At the HSE06 on r²SCAN geometries level, a Ga atom (neighbours O at 1.80, 1.81 and 1.90 Å; nearest metal Ga at 2.83 Å; 1.53 Å from the defect) with the most spin in its sphere at an O vacancy (charge +1; the missing O was bonded to 1 In and 2 Ga; nearest metals Ga at 1.5 Å, Ga at 1.7 Å, In at 2.4 Å, In at 3.4 Å and In at 3.7 Å) in amorphous InGaZnO4 (cooled at 270 K/ps) (remark: a learned potential made the glass; this form is never the stable one in HSE06) shows a spin-up minus spin-down s-electron count in the atomic PAW sphere of 0.069 electrons, an α minus β p-electron population in the atom's PAW sphere of 0.090 electrons and a d component of the site-projected spin magnetisation (PAW sphere) of 0.010 electrons.